Computed values

titanium carbide (TiC) (Fm-3m, no. 225), F bound to the C vacancy, fluorine with 6 Ti in its first coordination shell by r²SCAN (remark: not checked against measurements) → ZPE-uncorrected E_bind(F_i–vacancy) with attraction taken as positive 3.74 eV, interstitial F–vacancy binding energy including zero-point energy (positive = attractive) 3.74 eV
zirconium silicide (ZrSi2) (Cmcm, no. 63), F bound to the Si vacancy, energetically preferred site on the silicon sublattice, fluorine adjacent to 2 Zr and 3 Si by PBEsol on rescaled r2SCAN geometries (remark: not checked against measurements) → ZPE-uncorrected E_bind(F_i–vacancy) with attraction taken as positive 2.09 eV, trapping energy of interstitial fluorine at the vacancy (positive if trapping is favourable, including r2SCAN zero-point energy) 2.11 eV
niobium carbide (NbC) (Fm-3m, no. 225), F bound to the Nb vacancy, F surrounded by 5 Nb and 7 C, with matrix C pushed off the regular sites by RPBE on rescaled r2SCAN geometries (remark: not checked against measurements) → ZPE-uncorrected E_bind(F_i–vacancy) with attraction taken as positive 3.58 eV, trapping energy of interstitial fluorine at the vacancy (positive if trapping is favourable, including r2SCAN zero-point energy) 3.58 eV